First-principles data

Within HSE06, Sc3Ni2IrSn3 intermetallic (space group P-62m, #189) is found to have a calculated band gap of 0.00 eV. Within r2SCAN, Ti4Ru3Pt intermetallic (space group Pmmm, #47) is found to have a formation energy of -0.81 eV per atom. The 99Ru Mössbauer spectrum of MgRuRhSn intermetallic (space group F-43m, #216) was studied in r2SCAN, where its isomer shift against Ru metal (Ru) equals -0.70 mm/s and its quadrupole coupling (Ru) equals 0.00 mm/s. Within r²SCAN+rVV10, K2ScHBr6 (space group P-1, #2) is found to have a mean Bader basin volume (K) of 22.2 Å³, a mean Bader basin volume (Sc) of 10.3 Å³, a mean Bader basin volume (H) of 3.5 Å³ and a mean Bader basin volume (Br) of 39.7 Å³. Fe6Sn23 intermetallic (space group Fm-3m, #225) was studied in r2SCAN, where its mean Bader charge (Fe) equals -0.08 e and its mean Bader charge (Sn) equals 0.02 e. Within r2SCAN, potassium hafnium oxide (K4HfO4) (space group P-1, #2) is found to have an energy above hull of 0.0 meV/atom, a cohesive energy of 4.62 eV/atom, a density of 3.63 g/cm³ and a formation energy with spin-orbit coupling of -2.276 eV/atom. Mn3(P2O7)2 (space group P1, #1) was studied in r²SCAN+U, where its electrons per atom (filled shells, Mn 3d) equals 5.0, its band centre from the valence band top (filled shells, Mn 3d) equals -3.64 eV, its electrons per atom (filled shells, P 3p) equals 1.1, its band centre from the valence band top (filled shells, P 3p) equals -6.57 eV, its electrons per atom (filled shells, O 2p) equals 5.0 and its band centre from the valence band top (filled shells, O 2p) equals -4.25 eV. Ta3V2Ru (space group P4/mmm) was studied in r2SCAN, where its reflectance (450 nm) equals 51 %, its reflectance (550 nm) equals 54 %, its reflectance (633 nm) equals 57 % and its reflectance (650 nm) equals 58 %. Within r2SCAN, Pt4AuIn (space group P21/m) is found to have an interband ε2 (0.5 eV) of 98, an interband ε2 (0.75 eV) of 52, an interband ε2 (1 eV) of 38, an interband ε2 (1.25 eV) of 31, an interband ε2 (1.5 eV) of 27 and an interband ε2 (2 eV) of 19. Within r2SCAN, Zr6PdPt intermetallic (space group I4/mmm, #139) is found to have an absorption of a small sphere in water (400 to 700 nm) of 16 μm²/μm³ and an absorption of a small sphere in water (700 to 1350 nm) of 3.6 μm²/μm³. Within r2SCAN, LaBO3 (space group R3m, #160) is found to have a formation energy of -3.26 eV per atom. Within r2SCAN, 6H-Ba3ZnSb2O9 is found to have a mean electron effective mass of 0.33 electron masses.